Calculated properties

AlSiCN (space group Pna2_1) by AFQMC on cohesion (against r2SCAN) => correction by AFQMC to the cohesive energy 0.04 eV per atom
α-quartz GeO2 (space group P3121) by AFQMC on cohesion (against r2SCAN) => correction by AFQMC to the cohesive energy 0.04 eV per atom
Au3AlO4 (space group P-1) by AFQMC on cohesion (against r2SCAN) => correction by AFQMC to the cohesive energy -0.07 eV per atom
PbSnMoO6 (space group P3) by AFQMC on cohesion (against r2SCAN) => correction by AFQMC to the cohesive energy 0.05 eV per atom
CaMgTe2 (space group R-3m) by AFQMC on cohesion (against r2SCAN+rVV10) => correction by AFQMC to the cohesive energy -0.21 eV per atom
B5C2 (space group P2_1/c) by AFQMC on cohesion (against r2SCAN) => correction by AFQMC to the cohesive energy -0.16 eV per atom
ilmenite-type zinc metastannate by AFQMC on cohesion (against r2SCAN) => correction by AFQMC to the cohesive energy 0.02 eV per atom
Cs2HgS2 (space group C2/m) by AFQMC on cohesion (against r2SCAN+rVV10) => correction by AFQMC to the cohesive energy -0.09 eV per atom
AuGeP (space group Cc) by AFQMC on cohesion (against r2SCAN+rVV10) => correction by AFQMC to the cohesive energy -0.18 eV per atom
alpha-germanium monosulfide by AFQMC on cohesion (against r2SCAN+rVV10) => correction by AFQMC to the cohesive energy -0.07 eV per atom
BrF5 (space group Cmc21) by AFQMC on cohesion (against r2SCAN+rVV10) => correction by AFQMC to the cohesive energy -0.25 eV per atom
zinc-blende boron phosphide (space group F-43m) by AFQMC on cohesion (against r2SCAN) => correction by AFQMC to the cohesive energy -0.01 eV per atom